## orthorhombic LiInS2
r2SCAN results
energy given off on taking up O2: 4.57 eV per molecule
mass that the first step takes up as O2: 13.8 %

## Bi4CdTe7 in P-3m1
r2SCAN+rVV10 results
remark: the crystal is unstable
energy given off on taking up O2: 3.81 eV per molecule

## ordered CuNI0.5Br0.5 in Pmn2_1
r2SCAN results
remark: the crystal is unstable
energy given off on taking up O2: 3.09 eV per molecule

## C4N6 in Cmce
r2SCAN+rVV10 results
remark: the crystal is unstable
energy given off on taking up O2: 5.86 eV per molecule

## RuAsP in Pmn2_1
r2SCAN results
energy given off on taking up O2: 5.31 eV per molecule
mass that the first step takes up as O2: 9.7 %

## Sr4Fe4O11 in P4/mmm, species: O2, start: crystal
r2SCAN+U results
remark: the crystal is unstable
energy given off on taking up O2: 1.56 eV per molecule

## HoNi2Si2 in I4/mmm
r2SCAN results
energy given off on taking up O2: 9.77 eV per molecule
mass that the first step takes up as O2: 7.1 %

## SrZrN2 in R-3m
r2SCAN results
energy given off on taking up O2: 8.18 eV per molecule
mass that the first step takes up as O2: 5.8 %

## DyPt2Si in Pnma
r2SCAN results
energy given off on taking up O2: 9.65 eV per molecule
mass that the first step takes up as O2: 1.0 %

## kesterite Cu2ZnGeS4
r2SCAN results
energy given off on taking up O2: 4.84 eV per molecule
mass that the first step takes up as O2: 1.6 %

## ZnCN2 in I-42d
r2SCAN+rVV10 results
energy given off on taking up O2: 5.34 eV per molecule
mass that the first step takes up as O2: 15.2 %

## Cs3Sb2Te3 in R3
r2SCAN+rVV10 results
remark: the crystal is unstable
energy given off on taking up O2: 5.51 eV per molecule

## RbPt2RhS6 in P-31m
r2SCAN+rVV10 results
energy given off on taking up O2: 4.71 eV per molecule
mass that the first step takes up as O2: 2.8 %

## Rb3SbSe4 in I-43m
r2SCAN+rVV10 results
remark: the crystal is unstable
energy given off on taking up O2: 3.83 eV per molecule

## Tl3PS4 in P-1
r2SCAN results
remark: the crystal is unstable
energy given off on taking up O2: 4.84 eV per molecule

## EuMgGe in Pnma
r2SCAN results
energy given off on taking up O2: 11.16 eV per molecule
mass that the first step takes up as O2: 6.4 %

## Bi4GeTe7 in P-3m1
r2SCAN+rVV10 results
remark: the crystal is unstable
energy given off on taking up O2: 6.12 eV per molecule

## Li4OsO5 in I4/m
r2SCAN results
energy given off on taking up O2: 2.25 eV per molecule
energy given off on taking up CO2: 1.71 eV per molecule
mass that the first step takes up as O2: 2.7 %
mass that the first step takes up as CO2: 7.4 %

## Na2GeP2 in Ibam
r2SCAN results
remark: the crystal is unstable
energy given off on taking up O2: 8.76 eV per molecule

## CdAs2Te4 in R-3m
r2SCAN results
remark: the crystal is unstable
energy given off on taking up O2: 4.55 eV per molecule

## ordered KTe0.5Se1.5 in P-3
r2SCAN+rVV10 results
remark: the crystal is unstable
energy given off on taking up O2: 4.27 eV per molecule

## Zn2NI in Pnma
r2SCAN results
energy given off on taking up O2: 6.14 eV per molecule
mass that the first step takes up as O2: 8.8 %

## NaTe3 in P-3c1
r2SCAN+rVV10 results
remark: the crystal is unstable
energy given off on taking up O2: 4.18 eV per molecule

## K2HgTe2 in Ibam
r2SCAN+rVV10 results
energy given off on taking up O2: 3.96 eV per molecule
mass that the first step takes up as O2: 9.0 %